Computed values

reaction Al(C2H5)2(acac)* → Al(C2H5)2* + acac* on Al/Cu-terminated θ-CuAl2(101), acac: acetylacetonate by optB88-vdW//rev-vdW-DF2 (remark: this method puts whole depositions too far uphill) => reaction energy for separately adsorbed reactants and products 0.39 eV